Sc3AgGa (Cmcm) | DFT (r2SCAN) | Ga 4p electron count per atom (filled states) 2.9 | occupied Ga 4p band center relative to the Fermi level -2.04 eV
La3Cu3Ga8 (Immm) | DFT (r2SCAN) | La 5d electron count per atom (filled states) 2.3 | occupied La 5d band center relative to the Fermi level -2.77 eV | La 4f electron count per atom (filled states) 0.2 | occupied La 4f band center relative to the Fermi level -1.91 eV | Cu 3d electron count per atom (filled states) 9.7 | occupied Cu 3d band center relative to the Fermi level -3.27 eV
C10H11BrN3O3Re (P-1) | r2SCAN+rVV10 | N 2p electron count per atom (filled states) 3.4 | occupied N 2p band center relative to the valence band maximum -5.31 eV | H 1s electron count per atom (filled states) 0.6 | occupied H 1s band center relative to the valence band maximum -5.48 eV | Br 4p electron count per atom (filled states) 5.5 | occupied Br 4p band center relative to the valence band maximum -1.38 eV
Sc8IrGa3 (P63mc) | DFT (r2SCAN) | Ga 4p electron count per atom (filled states) 2.9 | occupied Ga 4p band center relative to the Fermi level -1.90 eV
LaRh2Ga5 (Immm) | DFT (r2SCAN) | La 5d electron count per atom (filled states) 2.0 | occupied La 5d band center relative to the Fermi level -2.45 eV | La 4f electron count per atom (filled states) 0.2 | occupied La 4f band center relative to the Fermi level -1.47 eV | Rh 4d electron count per atom (filled states) 8.4 | occupied Rh 4d band center relative to the Fermi level -2.84 eV
AgZn3Al2 (Pmc21) | DFT (r2SCAN) | Ag 4d electron count per atom (filled states) 9.8 | occupied Ag 4d band center relative to the Fermi level -5.95 eV | Zn 3d electron count per atom (filled states) 10 | occupied Zn 3d band center relative to the Fermi level -8.12 eV | Al 3p electron count per atom (filled states) 2.9 | occupied Al 3p band center relative to the Fermi level -4.45 eV
LaIrAuAl5 (Imm2) | DFT (r2SCAN) | Au 5d electron count per atom (filled states) 9.5 | occupied Au 5d band center relative to the Fermi level -6.37 eV | Al 3p electron count per atom (filled states) 2.1 | occupied Al 3p band center relative to the Fermi level -3.80 eV
Rb2Sb2Te3S (P1) | r2SCAN+rVV10 | Rb 4p electron count per atom (filled states) 6.0 | occupied Rb 4p band center relative to the valence band maximum -10.85 eV | Sb 5s electron count per atom (filled states) 1.8 | occupied Sb 5s band center relative to the valence band maximum -8.52 eV | Sb 5p electron count per atom (filled states) 2.7 | Te 5s electron count per atom (filled states) 1.8
Ti3Ni4Al2 (P-3m1) | DFT (r2SCAN) | Ti 3d electron count per atom (filled states) 3.0 | occupied Ti 3d band center relative to the Fermi level -2.24 eV | Ni 3d electron count per atom (filled states) 8.8 | occupied Ni 3d band center relative to the Fermi level -2.41 eV | Al 3p electron count per atom (filled states) 2.7 | occupied Al 3p band center relative to the Fermi level -3.37 eV
Hf2TiNi2Pd2As4 (Pm) | DFT (r2SCAN) | Pd 4d electron count per atom (filled states) 9.2 | occupied Pd 4d band center relative to the Fermi level -3.86 eV | As 4s electron count per atom (filled states) 1.5 | occupied As 4s band center relative to the Fermi level -12.24 eV | As 4p electron count per atom (filled states) 3.8 | occupied As 4p band center relative to the Fermi level -4.38 eV
Sc4PdAg2Al (R-3m) | DFT (r2SCAN) | Al 3p electron count per atom (filled states) 2.9 | occupied Al 3p band center relative to the Fermi level -2.21 eV
Ag2AsTeS4 (P1) | r2SCAN+rVV10 | Ag 4d electron count per atom (filled states) 9.7 | occupied Ag 4d band center relative to the Fermi level -3.89 eV | As 4s electron count per atom (filled states) 1.8 | occupied As 4s band center relative to the Fermi level -10.81 eV | As 4p electron count per atom (filled states) 2.8 | Te 5s electron count per atom (filled states) 1.8
Y3Ru4Ge13 (Pm-3n) | DFT (r2SCAN) | Y 4d electron count per atom (filled states) 2.1 | occupied Y 4d band center relative to the Fermi level -3.01 eV | Ru 4d electron count per atom (filled states) 7.5 | occupied Ru 4d band center relative to the Fermi level -2.62 eV | Ge 4s electron count per atom (filled states) 1.4 | occupied Ge 4s band center relative to the Fermi level -8.39 eV
ThPS (P4/nmm) | DFT (r2SCAN) | Th 6d electron count per atom (filled states) 2.4 | Th 5f electron count per atom (filled states) 0.7 | occupied Th 5f band center relative to the Fermi level -2.88 eV | P 3p electron count per atom (filled states) 3.4 | occupied P 3p band center relative to the Fermi level -3.46 eV | S 3p electron count per atom (filled states) 4.5
RhPtZn6 (Fmmm) | DFT (r2SCAN) | Rh 4d electron count per atom (filled states) 8.8 | occupied Rh 4d band center relative to the Fermi level -2.31 eV | Pt 5d electron count per atom (filled states) 9.3 | occupied Pt 5d band center relative to the Fermi level -3.64 eV | Zn 3d electron count per atom (filled states) 10 | occupied Zn 3d band center relative to the Fermi level -7.68 eV
Ba2GaO3F (P4/nmm) | DFT (r2SCAN) | O 2p electron count per atom (filled states) 5.2 | occupied O 2p band center relative to the valence band maximum -1.77 eV | F 2p electron count per atom (filled states) 5.8 | occupied F 2p band center relative to the valence band maximum -4.01 eV
NaAg2SbCl8 (P-1) | r2SCAN+rVV10 | Ag 4d electron count per atom (filled states) 9.8 | occupied Ag 4d band center relative to the valence band maximum -1.86 eV | Sb 5s electron count per atom (filled states) 1.4 | occupied Sb 5s band center relative to the valence band maximum -11.06 eV | Sb 5p electron count per atom (filled states) 2.2 | Cl 3p electron count per atom (filled states) 5.5
Cs3Pu(PO4)2 (C2/m) | r2SCAN+U | P 3p electron count per atom (filled states) 1.1 | occupied P 3p band center relative to the valence band maximum -6.60 eV | O 2p electron count per atom (filled states) 5.0 | occupied O 2p band center relative to the valence band maximum -4.28 eV
PdZnInGa (I4mm) | DFT (r2SCAN) | In 5p electron count per atom (filled states) 2.3 | occupied In 5p band center relative to the Fermi level -3.63 eV | Ga 4s electron count per atom (filled states) 1.2 | occupied Ga 4s band center relative to the Fermi level -6.47 eV | Ga 4p electron count per atom (filled states) 2.1 | occupied Ga 4p band center relative to the Fermi level -3.52 eV
Sr7Sn3O2 (Cmmm) | DFT (r2SCAN) | Sn 5s electron count per atom (filled states) 1.7 | occupied Sn 5s band center relative to the Fermi level -6.72 eV | Sn 5p electron count per atom (filled states) 4.1 | occupied Sn 5p band center relative to the Fermi level -1.30 eV | O 2p electron count per atom (filled states) 5.4 | occupied O 2p band center relative to the Fermi level -4.14 eV
C4H6MnN6O3 (P21/c) | r2SCAN+rVV10 | Mn 3d electron count per atom (filled states) 5.2 | occupied Mn 3d band center relative to the valence band maximum -1.71 eV | C 2p electron count per atom (filled states) 1.8 | occupied C 2p band center relative to the valence band maximum -5.44 eV | O 2p electron count per atom (filled states) 5.0 | occupied O 2p band center relative to the valence band maximum -5.68 eV
PbSn(AsO4)2 (C2/m) | DFT (r2SCAN) | Pb 6s electron count per atom (filled states) 1.9 | occupied Pb 6s band center relative to the valence band maximum -4.73 eV | Pb 6p electron count per atom (filled states) 0.7 | occupied Pb 6p band center relative to the valence band maximum -2.74 eV | Sn 5s electron count per atom (filled states) 0.6 | occupied Sn 5s band center relative to the valence band maximum -7.33 eV
Pt4GaGe (P4/mmm) | DFT (r2SCAN) | Ge 4s electron count per atom (filled states) 1.4 | occupied Ge 4s band center relative to the Fermi level -10.37 eV | Ge 4p electron count per atom (filled states) 2.8 | occupied Ge 4p band center relative to the Fermi level -5.45 eV
Cs3VO(CO3)(O2)2 (Cm) | DFT (r2SCAN) | Cs 5p electron count per atom (filled states) 5.9 | occupied Cs 5p band center relative to the valence band maximum -7.27 eV | V 3d electron count per atom (filled states) 2.9 | occupied V 3d band center relative to the valence band maximum -3.50 eV | C 2p electron count per atom (filled states) 1.4 | occupied C 2p band center relative to the valence band maximum -6.24 eV